Simulation summary

Ni2Au2Se5 in P21/c by r2SCAN+rVV10 → volume 20.2 Å³/atom
Sr3O2(SO4) in Cmc21 by DFT (r2SCAN) → volume 17.0 Å³/atom
Cs3Au3Bi2 in R-3m by HSEsol → volume 37.0 Å³/atom
LaGeP2 in P1 by r2SCAN+rVV10 → volume 22.4 Å³/atom
MnFe3In3GaO12 in Cmcm by r2SCAN+U → volume 11.5 Å³/atom
Sc3Ge2 in P63/mmc by DFT (r2SCAN) → volume 22.6 Å³/atom
Ca3LaAs3 in R3c by r2SCAN+rVV10 → volume 26.1 Å³/atom
NaTaWN4 in Pnma by DFT (r2SCAN) → volume 12.9 Å³/atom